| Compound | Symmetry | Case | Functional | Result |
|---|---|---|---|---|
| As2 Mg3 N2 Y2 | R-3m, No. 166 | - | HSE06 | theoretical E_gap 0.64 eV |
| Sr5Ni2Pd11 | R-3m | - | r2SCAN | formation enthalpy -0.52 eV per atom |
| MgB2O4 | P21/c | - | HSE06 | theoretical minimum direct band gap 8.15 eV |
| CoO₂ (cobalt dioxide) | Pa-3, No. 205 | - | r2SCAN+U | formation enthalpy -0.82 eV per atom |
| Ga1 Se2 Sn1(0001) slab | P3m1, No. 156 | - | r2SCAN+rVV10 | surface energy per unit area 0.12 J/m² |
| B6 Ru8 Ti3 | Pbam, No. 55 | non-spin-polarized | r2SCAN | ρ 8.77 g/cm3; atomization energy per atom 6.59 eV per atom; DOS at E_F 0.209 per eV per atom |
| CuZn2O3 | Imm2 | - | r2SCAN | formation enthalpy -1.21 eV per atom |
| Cr1 Fe1 Ge1 | Pnma, No. 62 | non-spin-polarized | r2SCAN | ρ 8.57 g/cm3; atomization energy per atom 3.67 eV per atom; DOS at E_F 1.24 per eV per atom |
| Au5 Bi4 Cs5 Hg1 | P2/m, No. 10 | - | r2SCAN | magnetization M 0.00 μ_B/atom |
| ZnNi2GeO5 | P21/m | - | r2SCAN+U | theoretical minimum direct band gap 2.09 eV |
| Cs3 S10 Sc3 Ti2(51-3) slab | Cm, No. 8 | - | r2SCAN+rVV10 | surface energy per unit area 0.40 J/m² |
| Bi1 La1 O5 Ru1 | P4/nmm, No. 129 | - | r2SCAN+rVV10 | magnetization M 0.00 μ_B/atom |
| H4 Li1 Pd2 | Fd-3m, No. 227 | - | r2SCAN | magnetization M 0.00 μ_B/atom |
| Ba1 Mn2 N2 | I4/mmm, No. 139 | - | HSE06 | magnetization M 0.00 μ_B/atom |
| CeCuSe2 | P21/c | - | r2SCAN | formation enthalpy -1.48 eV per atom |
| Ac1 In1 Se2 | I4₁/amd, No. 141 | - | optB86b-vdW | ρ 6.41 g/cm3; energy above the lowest-energy combination of other phases 105 meV per atom |